Relaxed structures from a DFT study of N on P's site next to S on P's site in InP (F-43m)

They can include metastable forms, forms that only their symmetry keeps from distorting, and reference structures, such as a clean host or a free molecule. Many lattices were held, and may come from another functional. Learned potentials proposed many of the starting structures, and made any amorphous part.

A supercell with the defect (32 In, 1 N, 30 P and 1 S atoms, charge +1), relaxed in r2SCAN:
64
Lattice="0 0 11.8134 0 11.8135 0 -11.8135 0 0" pbc="T T T"
In -5.879 0.007 0.03
In -8.88 2.94 0.035
In -5.927 5.908 -0.001
In -8.863 8.864 0.005
In -2.953 8.904 0.027
In -0.007 11.797 0.01
P -10.401 1.473 1.529
P -7.385 4.42 1.486
S -1.464 4.368 1.538
P -10.343 7.375 1.502
P -4.424 7.38 1.467
P -7.378 10.338 1.488
P -1.484 10.39 1.539
P -4.362 1.471 1.556
In -5.911 2.949 2.957
In -8.88 5.872 2.965
In -3.003 5.945 3.003
In -5.878 8.885 2.968
In -0.006 8.877 2.954
In -8.868 11.808 2.963
In -2.775 0.158 3.135
In -0.112 2.715 3.191
P -7.384 1.472 4.435
N -1.468 1.467 4.439
P -4.361 4.349 4.435
P -10.401 4.378 4.433
P -7.38 7.375 4.431
P -1.464 7.377 4.432
P -10.391 10.384 4.438
P -4.372 10.393 4.43
In -2.775 2.771 5.749
In -0.161 0.147 5.756
In -8.869 2.944 5.912
In -5.878 5.875 5.9
In -0.006 5.897 5.923
In -8.882 8.881 5.901
In -2.962 8.866 5.906
In -5.903 11.811 5.909
P -10.394 1.469 7.334
P -4.372 1.476 7.328
P -1.484 4.368 7.329
P -1.48 10.385 7.334
P -7.378 4.418 7.382
P -10.339 7.38 7.383
P -4.431 7.38 7.379
P -7.387 10.339 7.381
In -8.885 0.006 8.836
In -5.878 2.939 8.835
In -0.007 2.952 8.842
In -2.952 5.88 8.816
In -0.001 8.889 8.831
In -2.962 0 8.854
In -8.863 5.901 8.858
In -5.916 8.861 8.859
P -7.381 1.475 10.344
P -1.465 1.474 10.343
P -10.343 4.403 10.345
P -4.424 4.44 10.34
P -7.393 7.382 10.338
P -1.501 7.389 10.331
P -10.34 10.338 10.339
P -4.431 10.341 10.34
In -3.004 2.904 11.775
In -11.771 5.95 11.768

A supercell with the defect (32 In, 1 N, 30 P and 1 S atoms, charge +1), relaxed in HSE06:
64
Lattice="0 0 11.8134 0 11.8135 0 -11.8135 0 0" pbc="T T T"
In -5.879 0.007 0.031
In -8.88 2.94 0.035
In -5.926 5.906 0
In -8.861 8.863 0.006
In -2.952 8.902 0.027
In -0.006 11.795 0.012
P -10.402 1.473 1.53
P -7.387 4.42 1.487
S -1.465 4.368 1.538
P -10.344 7.375 1.502
P -4.424 7.38 1.467
P -7.378 10.339 1.489
P -1.485 10.39 1.539
P -4.362 1.471 1.556
In -5.91 2.949 2.957
In -8.88 5.872 2.966
In -3.003 5.945 3.003
In -5.877 8.886 2.968
In -0.007 8.877 2.956
In -8.87 11.807 2.964
In -2.774 0.16 3.137
In -0.112 2.715 3.191
P -7.385 1.473 4.433
N -1.468 1.469 4.437
P -10.402 4.377 4.433
P -4.362 4.35 4.435
P -7.38 7.376 4.431
P -1.465 7.377 4.433
P -10.394 10.385 4.438
P -4.371 10.394 4.43
In -2.774 2.769 5.746
In -0.164 0.149 5.755
In -8.869 2.943 5.912
In -5.879 5.875 5.9
In -0.006 5.895 5.924
In -8.882 8.882 5.901
In -2.962 8.866 5.908
In -5.903 11.812 5.909
P -10.395 1.469 7.333
P -4.371 1.476 7.326
P -1.484 4.367 7.329
P -1.48 10.386 7.333
P -7.379 4.418 7.381
P -10.339 7.381 7.381
P -4.431 7.38 7.379
P -7.387 10.34 7.381
In -8.885 0.006 8.836
In -5.878 2.938 8.834
In -0.007 2.951 8.843
In -2.952 5.879 8.817
In 0 8.89 8.83
In -8.862 5.902 8.857
In -5.916 8.861 8.86
In -2.962 11.812 8.853
P -7.381 1.475 10.343
P -1.465 1.473 10.343
P -10.344 4.404 10.344
P -4.423 4.439 10.34
P -7.392 7.381 10.339
P -1.499 7.389 10.33
P -10.339 10.338 10.34
P -4.431 10.341 10.34
In -3.002 2.903 11.775
In -11.77 5.951 11.769

A supercell with the defect (32 In, 1 N, 30 P and 1 S atoms, charge +1), relaxed in PBEsol:
64
Lattice="0 0 11.8134 0 11.8135 0 -11.8135 0 0" pbc="T T T"
In -5.878 0.007 0.032
In -8.88 2.94 0.035
In -5.929 5.907 -0.001
In -8.863 8.863 0.005
In -2.953 8.904 0.026
In -0.007 11.795 0.013
P -10.399 1.47 1.529
P -7.386 4.419 1.487
S -1.462 4.366 1.54
P -10.343 7.375 1.503
P -4.426 7.382 1.465
P -7.378 10.338 1.489
P -1.486 10.39 1.54
P -4.363 1.469 1.558
In -5.91 2.949 2.958
In -8.88 5.871 2.966
In -3.002 5.942 2.999
In -5.876 8.885 2.968
In -0.007 8.877 2.955
In -8.868 11.807 2.965
In -2.773 0.16 3.137
In -0.112 2.717 3.189
P -7.384 1.472 4.435
N -1.466 1.467 4.438
P -4.362 4.349 4.437
P -10.399 4.378 4.436
P -7.379 7.375 4.431
P -1.464 7.377 4.433
P -10.392 10.384 4.438
P -4.372 10.394 4.43
In -2.772 2.769 5.746
In -0.162 0.15 5.754
In -8.868 2.942 5.913
In -5.877 5.875 5.9
In -0.007 5.895 5.925
In -8.882 8.88 5.9
In -2.962 8.865 5.905
In -5.903 11.811 5.909
P -10.394 1.468 7.334
P -4.372 1.477 7.326
P -1.485 4.367 7.33
P -1.482 10.387 7.333
P -7.378 4.418 7.382
P -10.339 7.381 7.382
P -4.432 7.382 7.378
P -7.388 10.339 7.381
In -8.885 0.005 8.837
In -5.877 2.938 8.835
In -0.007 2.951 8.843
In -2.954 5.88 8.816
In -0.001 8.89 8.83
In -2.962 0.002 8.854
In -8.864 5.901 8.857
In -5.917 8.861 8.859
P -7.381 1.474 10.344
P -1.464 1.473 10.344
P -10.343 4.403 10.344
P -4.426 4.442 10.338
P -7.393 7.383 10.337
P -1.502 7.391 10.329
P -10.34 10.338 10.339
P -4.432 10.342 10.338
In -3.003 2.907 11.777
In -11.772 5.95 11.77

A supercell with the defect (32 In, 1 N, 30 P and 1 S atoms, charge +1), relaxed in RPBE:
64
Lattice="0 0 11.8134 0 11.8135 0 -11.8135 0 0" pbc="T T T"
In -5.878 0.009 0.032
In -8.88 2.938 0.034
In -8.864 8.862 0.006
In -2.953 8.904 0.026
In -0.006 11.793 0.011
P -10.399 1.473 1.526
P -7.387 4.42 1.486
S -1.459 4.368 1.538
P -10.344 7.374 1.503
P -4.426 7.38 1.464
P -7.378 10.338 1.488
P -1.488 10.388 1.539
P -4.362 1.468 1.557
In -5.912 2.949 2.956
In -8.88 5.872 2.967
In -3.003 5.944 3.001
In -5.877 8.885 2.968
In -0.007 8.877 2.955
In -8.869 11.808 2.962
In -2.778 0.155 3.134
In -0.108 2.721 3.186
P -7.385 1.473 4.434
N -1.467 1.465 4.441
P -4.362 4.348 4.438
P -10.4 4.381 4.433
P -7.378 7.374 4.43
P -1.464 7.377 4.433
P -10.39 10.382 4.44
P -4.373 10.392 4.428
In -0.154 0.143 5.763
In -2.778 2.773 5.752
In -8.869 2.945 5.912
In -5.877 5.875 5.897
In -0.008 5.896 5.926
In -8.881 8.879 5.898
In -2.962 8.866 5.906
In -5.904 11.811 5.909
P -10.39 1.467 7.336
P -4.374 1.478 7.328
P -1.488 4.368 7.332
P -1.478 10.384 7.336
P -7.378 4.419 7.381
P -10.339 7.381 7.382
P -4.432 7.382 7.378
P -7.388 10.339 7.381
In -8.882 0.008 8.839
In -5.878 2.939 8.835
In -0.007 2.952 8.843
In -2.953 5.88 8.816
In -0.001 8.889 8.831
In -2.962 0.001 8.855
In -8.864 5.901 8.857
In -5.917 8.861 8.859
P -7.379 1.476 10.345
P -1.462 1.473 10.343
P -10.343 4.403 10.345
P -4.426 4.442 10.339
P -7.394 7.383 10.337
P -1.504 7.391 10.328
P -10.338 10.338 10.339
P -4.432 10.341 10.339
In -3.003 2.905 11.775
In -5.93 5.908 11.812
In -11.775 5.951 11.767
